Simulation summary

According to optB88-vdW//r²SCAN+rVV10, the reaction [C2H5S]* + Mo(CO)6 → [C2H5S]Mo(CO)5* + CO at a full inhibitor layer of ethanethiol (bound by EtSH → C2H5S* + ½ H2; 5.0 per nm²) on TiN (100), bare (lateral cell area: 1.78 nm²) (remark: not checked against measurements; an unconfirmed saddle; its electronic state is in doubt; other bonds change too) has an activation barrier from the adsorbed state of 1.55 eV.

According to r²SCAN+rVV10, the reaction N-H* + MoCl5 → N-MoCl4* + HCl on Si(100)-(2×1), with one NH2 and one H on each dimer, and every NH2 on the same side of the row (1.18 nm² cell) (remark: this method missed its lab check on barriers; a higher saddle may lie on the way; includes a rearrangement of the surface; the adsorbed molecule has a nearly broken bond; the saddle covers only part of the step; the saddle may be that of another motion) has an activation barrier from the adsorbed state of 1.11 eV.

At the r²SCAN+rVV10 level, the reaction [C5H14NSi]* + Hf(OtBu)4 → OtBu* + [C5H14NSi]Hf(OtBu)3* (Hf(OtBu)4 = tetrakis(tert-butoxo)hafnium) at a full inhibitor layer of (dimethylamino)trimethylsilane (bound by SiMe3(NMe2) → SiC5H14N* + ½ H2; 1.9 per nm²) on clean Ru(0001) (lateral cell area: 1.57 nm²) (remark: not checked against measurements; a structure isn't fully relaxed; from a constrained structure, not a true saddle) shows an activation barrier from the adsorbed state of 3.02 eV.

According to HSE06-D3(BJ)//r²SCAN+rVV10, the reaction Ge-H* + B2H6 → Ge-B2H5* + H2 on H-terminated Si<sub>0.5</sub>Ge<sub>0.5</sub>(100)-(2×1) (one H per dimer atom) (lateral cell area: 1.22 nm²) (remark: r2SCAN+rVV10 missed its lab check on barriers; one random arrangement of the alloy; other bonds change too) has an activation barrier from the adsorbed state of 1.25 eV and a ΔE‡ relative to the separated reactants of 0.98 eV.

At the RPBE//r²SCAN+rVV10 level, the reaction Ru(C6H6)(chd) → Ru(chd)* + C6H6* (Ru(C6H6)(chd) = (benzene)(1,3-cyclohexadiene)ruthenium) on clean Cu(111) (lateral cell area: 0.88 nm²) (remark: r2SCAN+rVV10 missed its lab check on barriers; from a constrained structure, not a true saddle) shows an activation barrier from the adsorbed state of 2.07 eV and a ΔE‡ relative to the separated reactants of 2.62 eV.

According to r²SCAN+rVV10, the reaction MoH(C5H5)2* + H2 → MoH2(C5H5)* + CpH on β-Si3N4(0001) with 6.0 OH and 6.0 NH per nm², carrying the product of O-H* + MoCp2H2 → O-MoH(C5H5)2* + H2 (lateral cell area: 1.50 nm²) (remark: not checked against measurements; the slab has a lower form) has an activation barrier from the adsorbed state of 2.13 eV, a ΔE‡ relative to the separated reactants of 2.06 eV and an E(separated products) − E(separated reactants) of 1.60 eV.

According to optB88-vdW//r²SCAN+rVV10, the reaction RuCpEt(CO)2 → Ru(C5H5)Et(CO)* + CO (RuCpEt(CO)2 = dicarbonyl(cyclopentadienyl)(ethyl)ruthenium) on native oxide of Co metal (wurtzite CoO(0001) model, 5.7 bridging OH groups per nm²) (lateral cell area: 1.40 nm²) (remark: r2SCAN+rVV10 missed its lab check on barriers; a higher saddle may lie on the way; this method nearly closes the oxide's gap) has an activation barrier from the adsorbed state of 1.47 eV and a ΔE‡ relative to the separated reactants of 0.67 eV.

According to r²SCAN+rVV10, the reaction O-H* + Ni(dmap)2 → O-Ni(dmap)* + Hdmap (Ni(dmap)2 = bis(1-dimethylamino-2-propoxo)nickel) on methylated amorphous SiO2 (a model of SiOCH), with 2.8 Si-CH3 and 1.4 OH per nm² (1.45 nm² cell) (remark: this method missed its lab check on barriers; a lower path may exist; a spin crossing wasn't calculated; one patch of a glass that a learned potential made; the slab may have a lower form) has an activation barrier from the adsorbed state of 0.42 eV and a ΔE‡ relative to the separated reactants of -0.89 eV.

According to rev-vdW-DF2//r²SCAN+rVV10, the reaction O-H* + HfCp(OMe)3 → O-Hf(OMe)3* + CpH (HfCp(OMe)3 = (cyclopentadienyl)trimethoxohafnium) on disordered RuO<sub>2</sub>/Ru(0001) with 3.8 OH nm⁻², a stand-in for ruthenium's native oxide (lateral cell area: 1.57 nm²) (remark: r2SCAN+rVV10 missed its lab check on barriers; includes a change of the surface's moments; includes a rearrangement of the surface; its electronic state is in doubt; one patch of a glass that a learned potential made) has an activation barrier from the adsorbed state of 1.37 eV.

According to HSE06-D3(BJ)//r²SCAN+rVV10, the reaction MoO2Br* + H2 → MoHO2* + HBr on amorphous WO<sub>3</sub> with 4.1 OH·nm⁻² representing the native oxide on tungsten, following the surface reaction O-H* + MoO<sub>2</sub>Br<sub>2</sub> → O-MoO<sub>2</sub>Br* + HBr (lateral cell area: 1.46 nm²) (remark: not checked against measurements; one patch of a glass that a learned potential made) has an activation barrier from the adsorbed state of 1.01 eV, a ΔE‡ relative to the separated reactants of 0.86 eV, an energy change of reaction from isolated reactants to adsorbed products of 0.73 eV, an E(separated products) − E(separated reactants) of 1.17 eV and a reaction energy for desorption of the gaseous product of 0.44 eV.

According to HSE06-D3(BJ)//r²SCAN+rVV10, the reaction O-H* + RuCp2 → O-Ru(C5H5)* + CpH (RuCp2 = bis(cyclopentadienyl)ruthenium) on amorphous Si2N2O with 1.7 NH2, 3.4 OH and 3.4 NH per nm² (1.18 nm² cell) (remark: r2SCAN+rVV10 missed its lab check on barriers; its edge-sharing tetrahedra may be unusually reactive; one patch of a glass that a learned potential made; the slab has a lower form) has an activation barrier from the adsorbed state of 2.50 eV and a ΔE‡ relative to the separated reactants of 1.65 eV.

At the RPBE//r²SCAN+rVV10 level, the reaction C4H10O3P* → C4H9O3P + H* at a full inhibitor layer of butylphosphonic acid (bound by BuPO3H2 → PC4H10O3* + ½ H2; 4.8 per nm²) on clean Pt(111) (lateral cell area: 1.67 nm²) (remark: r2SCAN+rVV10 missed its lab check on layers' densities and losses; the reference surface relaxed to a lower form) shows an activation energy of 1.16 eV and a reaction energy ΔE, products in the adsorbed state of 0.92 eV.

At the r²SCAN+rVV10 level, the reaction Ru(PhEt)(Et-chd) → Ru(PhEt)* + Et-chd (Ru(PhEt)(Et-chd) = (1-ethyl-1,4-cyclohexadiene)(ethylbenzene)ruthenium) on hydrogen-terminated 4H-SiC(0001) surface with one H bonded to each topmost Si (lateral cell area: 0.98 nm²) (remark: this method missed its lab check on barriers; a lower path may exist; a structure isn't fully relaxed; crowded by its periodic images; on the hexagonally stacked one of this polytype's two terraces; the saddle may be that of another motion) shows an activation barrier from the adsorbed state of 1.77 eV and a ΔE‡ relative to the separated reactants of 1.05 eV.

According to HSE06-D3(BJ)//r²SCAN+rVV10, the reaction O-H* + Ru(dmpd)2 → O-Ru(dmpd)* + Hdmpd (Ru(dmpd)2 = bis(2,4-dimethylpentadienyl)ruthenium) on amorphous Al2O3 with 7.2 OH per nm² (2.22 nm² cell) (remark: r2SCAN+rVV10 missed its lab check on barriers; a lower path may exist; one patch of a glass that a learned potential made; the saddle may be that of another motion; the slab has a lower form) has an activation barrier from the adsorbed state of 1.44 eV and a ΔE‡ relative to the separated reactants of 0.15 eV.

At the HSE06-D3(BJ)//r²SCAN+rVV10 level, the reaction O-H* + Ru(acac)3 → O-Ru(acac)2* + Hacac (Ru(acac)3 = tris(acetylacetonato)ruthenium) on amorphous HfO<sub>2</sub> with 6.7×10¹⁴ OH/cm² (lateral cell area: 2.39 nm²) (remark: r2SCAN+rVV10 missed its lab check on barriers; one patch of a glass that a learned potential made) shows an activation barrier from the adsorbed state of 1.51 eV and a ΔE‡ relative to the separated reactants of -0.34 eV.

At the rev-vdW-DF2//r²SCAN+rVV10 level, the reaction RuCp2 → Ru(C5H5)* + C5H5* (RuCp2 = bis(cyclopentadienyl)ruthenium) on hydroxylated wurtzite ZnO(0001), with 5.6 bridging OH per nm² (1.08 nm² cell) (remark: r2SCAN+rVV10 missed its lab check on barriers; from a constrained structure, not a true saddle; the polar slab has an unscreened field) shows an activation barrier from the adsorbed state of 1.56 eV and a ΔE‡ relative to the separated reactants of 0.99 eV.

At the rev-vdW-DF2//r²SCAN+rVV10 level, the reaction Ru(tmm)(CO)3 → Ru(CO)3* + tmm* (Ru(tmm)(CO)3 = tricarbonyl(trimethylenemethane)ruthenium) on Mo(110) + (2×1)-O(3-fold hollow) at θ = 1/2 (lateral cell area: 1.12 nm²) (remark: r2SCAN+rVV10 missed its lab check on barriers; a lower, reacted state exists; crowded by its periodic images) shows an activation barrier from the adsorbed state of 0.48 eV.

At the ωB97M-V//r²SCAN+rVV10 level, the reaction O-H* + MoO2(acac)2 → O-MoO2(acac)* + Hacac (MoO2(acac)2 = bis(acetylacetonato)dioxomolybdenum) on hydroxylated m-ZrO<sub>2</sub>(-111) surface (4.5 bridging OH/nm²) (lateral cell area: 1.33 nm²) (remark: r2SCAN+rVV10 missed its lab check on barriers; includes a rearrangement of the surface) shows an activation barrier from the adsorbed state of 0.95 eV.

At the HSE06-D3(BJ)//r²SCAN+rVV10 level, the reaction Ru(chd)(CO)2* + H2 → Ru(chd)(CO)(H2)* + CO on amorphous MoO3 with 4.1 OH per nm² (a model of molybdenum's native oxide), carrying the product of Ru(chd)(CO)3 → Ru(chd)(CO)2* + CO (lateral cell area: 1.46 nm²) (remark: not checked against measurements; an approximate top, which may be no true saddle; its electronic state is in doubt; one patch of a glass that a learned potential made; the precursor's own reaction is doubtful) shows an activation barrier from the adsorbed state of 1.32 eV and a ΔE‡ relative to the separated reactants of 1.22 eV.

According to HSE06-D3(BJ)//r²SCAN+rVV10, the reaction MoF5* + H2 → MoHF4* + HF on Cu<sub>2</sub>O(100) (5.6 bridging OH/nm², a model of copper's native oxide) after O-H* + MoF<sub>6</sub> → O-MoF<sub>5</sub>* + HF, with its product in place (lateral cell area: 1.43 nm²) (remark: not checked against measurements; a lower path may exist; a spin crossing wasn't calculated; its electronic state is in doubt; the precursor's own reaction is doubtful; the saddle covers only part of the step) has an activation barrier from the adsorbed state of 1.09 eV and a ΔE‡ relative to the separated reactants of 1.00 eV.

At the rev-vdW-DF2//r²SCAN+rVV10 level, the reaction C6H9* + H2 → BuCCH + H* at a full inhibitor layer of 1-hexyne (bound by BuCCH → C6H9* + ½ H2; 5.4 per nm²) on clean W(110) (lateral cell area: 1.48 nm²) (remark: r2SCAN+rVV10 missed its lab check on layers' densities and losses; a barrierless path may exist; a higher saddle may lie on the way; a lower path may exist; the saddle may be that of another motion) shows an activation barrier from the adsorbed state of 0.44 eV, a ΔE‡ relative to the separated reactants of 0.45 eV and a largest barrier from a minimum on the path itself of 1.09 eV.

At the optB88-vdW//r²SCAN+rVV10 level, the reaction Ge-H* + SiCl4 → Ge-Cl* + SiHCl3 on Ge(100)-(2×1), with one H on each dimer atom (1.28 nm² cell) (remark: r2SCAN+rVV10 missed its lab check on barriers) shows an activation barrier from the adsorbed state of 1.31 eV and a ΔE‡ relative to the separated reactants of 0.88 eV.

At the RPBE//r²SCAN+rVV10 level, the reaction RuCp2 → Ru(C5H5)* + C5H5* (RuCp2 = bis(cyclopentadienyl)ruthenium) on clean (010) surface of orthorhombic NiSi (Pnma, b < a and b < c) (lateral cell area: 1.13 nm²) (remark: r2SCAN+rVV10 missed its lab check on barriers; a higher saddle may lie on the way; a structure isn't fully relaxed; crowded by its periodic images; the adsorbed molecule has a nearly broken bond; the path was followed in a higher electronic state; the slab has a lower form) shows an activation barrier from the adsorbed state of 1.52 eV.

According to rev-vdW-DF2//r²SCAN+rVV10, the reaction Ru(tmm)(CO)3 → C7H5O3Ru* + H* (by C-H scission; Ru(tmm)(CO)3 = tricarbonyl(trimethylenemethane)ruthenium) on clean Ta(110) (lateral cell area: 1.23 nm²) (remark: r2SCAN+rVV10 missed its lab check on barriers; the adsorbed molecule has a nearly broken bond) has an activation barrier from the adsorbed state of 0.57 eV.

At the RPBE//r²SCAN+rVV10 level, the reaction CoCp(CO)2 → Co(C5H5)(CO)* + CO* (CoCp(CO)2 = dicarbonyl(cyclopentadienyl)cobalt) on clean Co(0001) (lateral cell area: 0.84 nm²) (remark: r2SCAN+rVV10 missed its lab check on barriers) shows an activation barrier from the adsorbed state of 0.08 eV and a ΔE‡ relative to the separated reactants of -0.48 eV.

At the HSE06-D3(BJ)//r²SCAN+rVV10 level, the reaction MoO(OH)(acac)2* + H2 → MoHO(OH)(acac)* + Hacac on AlN(0001), with NH2 on three in four of the top Al atoms and NH3 on the rest, carrying the product of N-H* + MoO2(acac)2 → N-MoO(OH)(acac)2* (lateral cell area: 1.00 nm²) (remark: not checked against measurements; an unconfirmed saddle; the adsorbed and transition states count from slightly different forms of the surface; the polar slab has an unscreened field; the precursor's own reaction is doubtful; the saddle covers only part of the step) shows an activation barrier from the adsorbed state of 0.90 eV.